Simulation summary

According to r2SCAN+rVV10, GaN (wurtzite), Er content 16.7% of cation sites (0 GPa, Ga₄₀Er₈N₄₈ quasirandom supercell, single configuration) (remark: not checked against measurements) has an a lattice parameter of 3.278 Å and a c of 5.240 Å.
At the optB86b-vdW on r2SCAN geometries level, tantalum vacancy diffusion in tantalum carbide (TaC) in Fm3̄m (self-diffusion, chemical potential range limited by elemental solids or spontaneous vacancy formation, neighboring compounds on the phase diagram disregarded) (remark: the same calculation in r2SCAN missed its lab check; diffusion in real samples may be far faster) shows a Ta-rich activation energy for diffusion via equilibrium vacancies of 8.58 eV and a C-rich activation energy for diffusion via equilibrium vacancies of 7.98 eV.
According to hybrid DFT (HSE06), As on Si's site next to Zn on Si's site in diamond cubic Si in Fd-3m (in its lowest form at each charge) (remark: the spin is unsure; a charge isn't stable at this strain) has an E_f(ε) − E_f(0) for charge state q = +1 with EF at the VBM, biaxial strain ε = -2% in the (001) plane, most favorable orientation of 127 meV, an E_f(ε) − E_f(0) for charge state q = +1 with EF at the VBM, biaxial strain ε = +2% in the (001) plane, most favorable orientation of 37 meV, a strain-induced shift in formation energy for the lowest-energy defect orientation, uniaxial stress along [110], -1% strain, q = +1, EF = E_VBM of 64 meV and a strain-induced shift in formation energy for the lowest-energy defect orientation, uniaxial stress along [110], +1% strain, q = +1, EF = E_VBM of -11 meV.
At the rev-vdW-DF2//r2SCAN+rVV10 level, the reaction [CH3S]* + Ru(tmm)(CO)3 → [CH3S]Ru(tmm)(CO)2* + CO (Ru(tmm)(CO)3 = tricarbonyl(trimethylenemethane)ruthenium) at a full inhibitor layer of methanethiol (bound by MeSH → CH3S* + ½ H2; 6.2 per nm²), less one molecule per cell, on bare TiN(100) (1.78 nm² cell) (remark: not checked against measurements) shows an energy of the adsorbed products relative to the separated reactants of 1.53 eV and an overall energy change of reaction from isolated reactants to isolated products of 1.34 eV.